Simulation summary

Crystal & Case & Theory & Remark & Barrier height from the adsorbed reactant to the transition state [eV] & Ea,app (from the gas-phase reactant) [eV] & Change in transition-state energy from the clean surface, with both energies relative to the gas [eV] \\
\hline
reaction Ru(CH3)Cp(CO)2* → Ru(cyclo[CCHCHCHCH])(CH3)(CO)2* + H* on Ru(0001) precovered with 7.5 CO per nm² & surface cell area 1.59 nm² & rev-vdW-DF2 & this method missed its lab check on clean surfaces' barriers & 0.63 & -1.92 & 0.72 \\